Calculated properties

formula & space group & case & functional & remark & result \\
\hline
Li$_2$CdPbO$_4$ & No. 121 & - & GGA-PBEsol & doubtful & average ε$_∞$ 6.036; long-wavelength refractive index n$_∞$ averaged over polarisation directions 2.457 \\
Zn$_4$Al$_3$GaP$_4$O$_4$ & No. 1 & - & r2SCAN meta-GGA & - & average ε$_∞$ 6.617; long-wavelength refractive index n$_∞$ averaged over polarisation directions 2.572 \\
Au$_3$NbSe$_2$Te$_2$ & No. 35 & - & SOGGA & doubtful & average ε$_∞$ 9.708; long-wavelength refractive index n$_∞$ averaged over polarisation directions 3.116 \\
SrLaAgS$_3$ & No. 12 & - & GGA-PBEsol & doubtful & average ε$_∞$ 7.048; long-wavelength refractive index n$_∞$ averaged over polarisation directions 2.655 \\
Ba$_2$AuO$_2$I & No. 166 & - & r2SCAN meta-GGA & - & average ε$_∞$ 3.813; long-wavelength refractive index n$_∞$ averaged over polarisation directions 1.953; extraordinary minus ordinary refractive index 0.045 \\
NaBeSb & No. 129 & - & GGA-PBEsol & doubtful & average ε$_∞$ 10.36; average lattice thermal conductivity at 300 K 4.035 W/mK; phonon thermal conductivity perpendicular to the c-axis at 300 K 5.036 W/mK; κ$_L$,c(300 K) 2.034 W/mK; mean κ$_{lat}$ of the monoisotopic crystal at T = 300 K 4.051 W/mK; long-wavelength refractive index n$_∞$ averaged over polarisation directions 3.219 \\
Ag2ScGaSSe3 & P1 & - & GGA-PBEsol & - & average ε$_∞$ 8.083; long-wavelength refractive index n$_∞$ averaged over polarisation directions 2.843 \\
MgZn5O6 & P-3m1 & +1% uniaxial strain along [0001], other dimensions held & GGA-PBEsol & doubtful & average ε$_∞$ 5.016; long-wavelength refractive index n$_∞$ averaged over polarisation directions 2.240 \\